* tetragonal Ag3PdSc4 (P4/mmm), (110) surface, Ag3PdSc4 termination above Ag3PdSc4: DFT (r2SCAN) tensile surface stress averaged over directions 1.1 N/m
* hexagonal Li3P (P63/mmc), (10-11) surface, ending in Li over 2 Li: DFT (r2SCAN) tensile surface stress averaged over directions 0.3 N/m